Calculated properties

formula & system & functional & Mo-H distance (bond that the reaction breaks) [Å] & Mo-H Mayer bond order (bond that the reaction breaks) & N-H distance (bond that the reaction forms) [Å] & N-H Mayer bond order (bond that the reaction forms) \\
\hline
the reactant complex of the gas-phase abstraction MoHCp(CO)3 + NH2 → MoCp(CO)3 + NH3 & doublet & ωB97X-D3(BJ) & 1.70 & 0.71 & 3.05 & 0.00 \\